Calculated properties

hexagonal Ni3Cu4Ge2 (P-62m)
functional: r²SCAN
absorption of a small sphere in water (400 to 700 nm): 20 μm²/μm³
absorption of a small sphere in water (700 to 1350 nm): 4.2 μm²/μm³

orthorhombic CaY2Te3 (Immm)
functional: r2SCAN+rVV10
absorption of a small sphere in water (400 to 700 nm): 11 μm²/μm³
absorption of a small sphere in water (700 to 1350 nm): 28 μm²/μm³